Computed values

With r2SCAN, we obtain for Pt on Si's site with added H near the interface of HfO2/SiO2 on Si0.75Ge0.25(001) strained to Si (3.1 Å into the Si0.75Ge0.25 from interface 1, the upper (001) face of Si0.75Ge0.25 against SiO2) (remark: one site in one model; not checked against measurements) a hydrogen binding energy relative to the interstitial 6.6 Å inside Si0.75Ge0.25, with the Fermi level at the valence band maximum of Si0.75Ge0.25 (positive if bound) of 1.18 eV, a binding energy (positive if bound) relative to interstitial H 6.6 Å into the Si0.75Ge0.25, Fermi level at mid-gap of Si0.75Ge0.25 of 1.68 eV and an Eb (positive = bound) vs. H_i at 6.6 Å depth in Si0.75Ge0.25, EF = E_CBM of Si0.75Ge0.25 of 1.45 eV.